DFT results

Li₂Ni₅O₉ (space group P1, triclinic) by DFT (r2SCAN) → atomic volume 9.4 A^3/atom
Sc₆Bi₅Te (space group C2/m, monoclinic) by r2SCAN+rVV10 → atomic volume 26.5 A^3/atom
V₂P₃O₁₀ (space group P2₁/m, monoclinic) by r2SCANh → atomic volume 11.5 A^3/atom
RbAlP (space group P6₃/mmc, hexagonal) by DFT (r2SCAN) → atomic volume 31.4 A^3/atom